DFT results

| crystal | case | method | remark | Ir 4f7/2 core-electron binding energy (CEBE) from E_F on a scale anchored to one measured line [eV] | Ir 4f7/2 binding energy shift relative to the substrate peak [eV] | Ir 4f7/2 initial-state shift vs. the substrate line [eV] | Ir 4f7/2 final-state shift vs. the substrate line [eV] |
|---|---|---|---|---|---|---|---|
| clean Ir(111) | surface Ir atom (bonded to H and 9 Ir; level with the adsorbate-free surface's top heavy atom) beside reacted HCHO (split into CHO (on Ir) and H (on Ir)), adsorbate coverage of 0.98 per nm² | r²SCAN ΔSCF on r²SCAN+rVV10 geometries | other products may be lower | 60.54 | -0.27 | -0.44 | 0.17 |